DFT results

Ag2AlCu2GaTi2 (space group P-4m2, No. 115)
functional: PBEsol
remark: doubtful: the cell and its end members may not have kept one structure
ΔH_mix relative to TiAgCuAl (F-43m) and TiAgCuGa (F-43m): -2.068 meV atom⁻¹